Calculated properties

- bare W(110) surface, reaction HfCl4 → HfCl3* + Cl* at a full inhibitor layer of 1,3-diisopropylimidazol-2-ylidene (bound by IiPr → C9H15N2* + ½ H2; 1.3 per nm²), less one molecule per cell,, surface cell area 1.48 nm²: r2SCAN+rVV10 (remark: not checked against measurements; from a constrained structure, not a true saddle) transition-state energy referenced to the reactants at infinite separation -2.80 eV, activation barrier from the adsorbed state 0.47 eV, ΔE‡ shift of the TS level by the inhibitor (inhibited − uninhibited, best site on each) 0.22 eV